Task: estimate the r2SCAN + SOC result for free holes in Al₃InP₄ in P4̄3m, cubic.
Answer: Seebeck coefficient at 600 K and a carrier concentration of 1e+18 cm⁻³ 693 μV/K, Seebeck coefficient at 600 K and a carrier concentration of 1e+19 cm⁻³ 495 μV/K, Seebeck coefficient at 600 K and a carrier concentration of 1e+20 cm⁻³ 300 μV/K and Seebeck coefficient at 600 K and a carrier concentration of 1e+21 cm⁻³ 123 μV/K